At the B2GP-PLYP-D3(BJ)//ωB97X-D3(BJ) level, the gas-phase ion-pair formation e⁻ + SiMe2(iPr) → SiMe2⁻ + iPr⁺ + e⁻ (remark: not checked against measurements) shows a thermochemical threshold at 0 K of 9.30 eV. According to r²SCAN-D4//ωB97X-D3(BJ), dissociative electron attachment to gas-phase SiF(NCO) yielding Si(NCO)⁻ + F (remark: not checked against measurements) has a thermochemical threshold at 0 K of 4.83 eV. At the ωB97M-V//ωB97X-D3(BJ) level, the gas-phase ion-pair formation e⁻ + Sn(nBu)Cl2 → SnCl2⁻ + nBu⁺ (rearranged) + e⁻ (remark: not checked against measurements) shows a thermochemical threshold at 0 K of 6.26 eV. According to r²SCAN-D4//ωB97X-D3(BJ), the Se(SH) + H⁻ channel of DEA to gaseous SeH(SH) (remark: not checked against measurements) has a thermochemical threshold at 0 K of 2.05 eV. At the CCSD(T)//ωB97X-D3(BJ) level, the gas-phase dissociative ionization e⁻ + AlMe3(OH2) → AlMe2(OH2)⁺ + CH3 + 2 e⁻ (remark: not checked against measurements) shows a thermochemical threshold at 0 K of 8.64 eV. At the r²SCAN-D4//ωB97X-D3(BJ) level, the gas-phase dissociative electron attachment e⁻ + ReO2(OMe) → ReO2⁻ + OCH3 (remark: not checked against measurements) shows a thermochemical threshold at 0 K of 2.43 eV. At the B2GP-PLYP-D3(BJ)//ωB97X-D3(BJ) level, the gas-phase dissociative electron attachment e⁻ + SiMeF → SiMe⁻ + F (remark: not checked against measurements) shows a thermochemical threshold at 0 K of 5.51 eV. At the PBE0-D3(BJ)//ωB97X-D3(BJ) level, the gas-phase dissociative ionization e⁻ + Ru(C2Me2)(CO)4 → Ru(C2Me2)(CO)3⁺ + CO + 2 e⁻ (C2Me2: 2-butyne) (remark: not checked against measurements) shows a thermochemical threshold at 0 K of 8.30 eV. According to B2GP-PLYP-D3(BJ)//ωB97X-D3(BJ), the CH2 + Cl⁺ + 2e⁻ channel in the electron ionization of gas-phase CH2Cl (remark: not checked against measurements) has a thermochemical threshold at 0 K of 16.87 eV. According to B2GP-PLYP-D3(BJ)//ωB97X-D3(BJ), the gas-phase dissociative electron attachment e⁻ + Mo(NtBu)Cl → Mo(NtBu)⁻ + Cl (remark: not checked against measurements; spin-contaminated) has a thermochemical threshold at 0 K of 4.43 eV. At the B2GP-PLYP-D3(BJ)//ωB97X-D3(BJ) level, dissociative electron attachment to gas-phase AsO2H yielding As(O)H⁻ + O (remark: not checked against measurements) shows a thermochemical threshold at 0 K of 2.32 eV. According to r²SCAN-D4//ωB97X-D3(BJ), the gas-phase ion-pair formation e⁻ + TaMe5 → TaMe4⁺ + CH3⁻ + e⁻ (remark: not checked against measurements) has a thermochemical threshold at 0 K of 7.90 eV.